[HSE06 hybrid DFT] YAG (Al5O12Y3), iron incorporated on the aluminum sublattice, Wyckoff 24d, CN = 4 (O), d_avg = 1.77 Å (remark: this method missed its lab check on levels): emission FWHM at room temperature for hole capture in charge state -1 = 0.74 eV
[DD-RSH-CAM] tetragonal BaO3Ti [P4mm], vanadium incorporated on the titanium sublattice (remark: the perfect host is probably unstable at 0 K; a charge may not be stable; this method missed its lab check on levels): emission FWHM at room temperature for hole capture in charge state -1 = 0.82 eV
[HSE06 hybrid DFT] ordered ZnSe0.25S0.75 [P-43m], bismuth incorporated on the zinc sublattice, chemically ordered alloy: emission FWHM at room temperature for hole capture in charge state 0 = 0.43 eV
[HSE06 hybrid DFT] BN [F-43m], Ce on B's site (remark: not converged with the cell's size; not checked against measurements): emission FWHM at room temperature for hole capture in charge state 0 = 0.58 eV
[HSE06 hybrid DFT] Al7BN8 [Cm], tantalum interstitial, chemically ordered alloy (remark: a lower state may be missing; the guest may have taken a host atom's site; this method missed its lab check on levels): emission FWHM at room temperature for hole capture in charge state +2 = 0.61 eV
[DD-RSH-CAM] ordered Ga0.25Al0.75P [P-43m], chromium incorporated on the aluminum sublattice, chemically ordered alloy (remark: this method missed its lab check on levels): emission linewidth at room temperature for electron capture by the 0 charge state = 0.29 eV
[DD-RSH-CAM] MgAl2O4 spinel [Fd-3m], Ba on Al's site (remark: a lower state may be missing; this method missed its lab check on levels): emission linewidth at room temperature for electron capture by the 0 charge state = 0.78 eV
[DD-RSH-CAM] ordered Mg0.25Zn0.75Se [P-43m], tantalum interstitial, chemically ordered alloy (remark: a lower state may be missing; this method missed its lab check on levels): emission linewidth at room temperature for electron capture by the +3 charge state = 0.30 eV